{"compound": "InGaO3", "system": "(100)-oriented film, film thickness ~13 Å, plane indexed on the ordered lattice", "method": "DFT (PBE)", "theoretical band gap [eV]": 1.91}
{"compound": "orthorhombic Sn3GeSi2", "space_group": "Imm2", "system": "(010) surface plane, 4.3-Å-thick slab passivated with hydrogen", "method": "DFT (PBE)", "theoretical band gap [eV]": 0.60}
{"compound": "NaC", "space_group": "I41/acd", "system": "(110) surface, 7.1 Å film", "method": "DFT (PBEsol)", "theoretical band gap [eV]": 3.30}
{"compound": "orthorhombic ordered Zr0.5Ti0.5PtSi", "space_group": "Pmn2_1", "system": "(100) surface plane, slab thickness = 7.7 Å", "method": "DFT (LDA)", "theoretical band gap [eV]": 0.00}